Q: What does r²SCAN+rVV10 give for orthorhombic BaSbTe3 (space group No. 19)?
A: The G-modulus is 17 GPa and the Young's modulus E is 42 GPa.

Q: What does DFT-r2SCAN give for MnOs (space group P-6m2)?
A: The G-modulus is 107 GPa and the Young's modulus E is 275 GPa.

Q: What does DFT-r2SCAN give for triclinic Zr7O11N2 (space group No. 1)?
A: The G-modulus is 95 GPa and the Young's modulus E is 246 GPa.

Q: What does DFT-r2SCAN give for Ti3P-type Ta3Si?
A: The G-modulus is 96 GPa and the Young's modulus E is 251 GPa.

Q: What does r²SCAN+U give for triclinic Li3Ni5O10 (space group No. 2)?
A: The G-modulus is 55 GPa and the Young's modulus E is 141 GPa.

Task: estimate the DFT-r2SCAN result for tetragonal MgAs2 (space group No. 98).
Answer: G-modulus 20 GPa and Young's modulus E 53 GPa

Task: estimate the DFT-r2SCAN result for oxyvanite (V3O5).
Answer: G-modulus 85 GPa and Young's modulus E 226 GPa

Task: estimate the DFT-r2SCAN result for cubic Ti3TlN (space group No. 221).
Answer: G-modulus 72 GPa and Young's modulus E 186 GPa